Simulation summary

- Zr (space group P63/mmc), Sn on Zr's site at the prismatic ⟨a⟩ edge dislocation, Burgers vector 1/3⟨11-20⟩, line along [0001], glide plane (1-100), one defect per 10.2 Å of line: DFT (PBEsol) nearest-neighbor distance of Sn at the dislocation core 2.88 angstrom, Löwdin atomic charge of Sn at the dislocation core -0.42 e, distance of the lowest-energy site from the dislocation core centre 1.7 angstrom, percentage excess in Voronoi volume at its preferred site in the pristine core -4.2 %